compound; space group; case; functional; remark; result
Fe₉Y₂Lu; R3̄m; -; SevenNet-0 (machine-learned potential); -; formation energy -0.15 eV per atom
CoIr₂Mn; I4̄m2; (100) surface plane, 5.5 Å thick film; GGA-PBEsol; doubtful; "near-Fermi-level density of states (DOS, window half-width ≈ 0.2 eV) 1.360 states/eV per atom; near-E_F spin polarization -1.72 %; maximum spin magnetic moment on a single atom 3.385 Bohr magnetons"
CdZnS2; I-4m2; Se substituting for S (next to 2 Cd and 2 Zn), 1 in 16; r²SCAN; -; substitution energy 0.26 eV
Hg2Zn2S3Te; P3m1; (11-20) surface, 6.1 Å film; r²SCAN; -; CBM depth below vacuum 3.99 eV
ordered BeGeP₁.₅As₀.₅; C2; substitutional B on the Be site, 1-in-8 replacement; GGA-PBEsol; doubtful; substitution energy 1.18 eV
Mn₂MgO₈; P3̄m1; two-dimensional (2D) nanosheet, number of layers: 2; HSE06+D3; -; calculated energy band gap 3.10 eV
NaBH4; P42/nmc; Al substituting for B, 1 in 8; DD-r²SCANH; -; "calculated largest energy gap near the Fermi level 9.171 eV; calculated HOMO-LUMO energy gap ΔE_HL 9.171 eV"
Au₃Pd₄Sc; I4/mmm; (100) surface plane, 4.1 Å thick film; HISS; -; work function 4.94 eV
Zn₃Ni₇; C2/m; -; GGA-PBEsol; -; V/N 11.0 Å^3/atom
Sn₃HgSbAs; P2₁/m; (001) surface plane, 8.9 Å thick film; PBEsol+D3(BJ); -; work function 4.25 eV
ordered Hg₀.₅Zn₀.₅Te; Pmn2₁; (100) surface plane, 8.9 Å thick film; HISS+SOC; -; CBM depth below vacuum 3.67 eV
FeMn₄Hf₅; P4/mmm; (110) surface plane, 8.8 Å thick film; PBEsol+DMFT; -; "largest paramagnetic-state d-shell local moment at long times 3.068 Bohr magnetons; largest instantaneous d-shell moment m_inst 3.326 Bohr magnetons"
NiPd₂Co₇; P3m1; -; LDA; doubtful: it includes the strain energy of another functional's geometry; formation energy 0.10 eV per atom
Ni₂ScSb; P6₃/mmc; (101̄0) surface plane, 7.2 Å thick film; r²SCAN; -; work function 3.64 eV
W3Ni2N; P4132; neutral Ni vacancy, 24-atom cell; GGA-PBEsol; -; near-Fermi-level density of states (DOS, window half-width ≈ 0.4 eV) 0.591 states/eV per atom
GaV₃C₂; P6₃/mmc; neutral Ga vacancy, 48 atoms/cell; r²SCAN; -; near-Fermi-level density of states (DOS, window half-width ≈ 0.4 eV) 0.541 states/eV per atom
RuTiBa₂O₆; P4/mmm; -; TM; -; near-Fermi-level density of states (DOS, window half-width ≈ 0.4 eV) 0.368 states/eV per atom
BiCdSb; P3m1; (112̄0) surface plane, 6.4 Å thick film; r²SCAN; doubtful: it includes the strain energy of another functional's geometry; specific surface energy 0.37 J/m²
SnIrSe; P2₁/c; -; optB86b-vdW; -; harmonic average of the effective mass of holes over crystal directions 0.331 mₑ
ZnSc₂O₄ spinel; -; -; GGA-PBEsol; -; formation energy -2.98 eV per atom
ScMgNO; P4/mmm; substitutional Cd on the Sc site, 1-in-8 replacement; MACE-MPA-0 (machine-learned potential); -; substitution energy 5.12 eV
Sn₄Ag₃MgBa₂; C222; substitutional Bi on the Sn site (site 1 of 3), 1-in-12 replacement; HSE12; -; near-Fermi-level density of states (DOS, window half-width ≈ 0.4 eV) 0.341 states/eV per atom
L12 PtFe₃; Pm3̄m; (311) surface plane, 5.5 Å thick film; r²SCAN; -; "average distance from each atom to its closest neighbor 2.518 Å; extent of the slab's atomic coordinates along the surface normal 4.360 Å; shortest interatomic distance 2.452 Å"
Mg₃GeSi₄N₈; C2; neutral Mg vacancy (site 2 of 2), 32-atom supercell, referenced to the pure elements; LDA; doubtful: it includes the strain energy of another functional's geometry; E_f 2.66 eV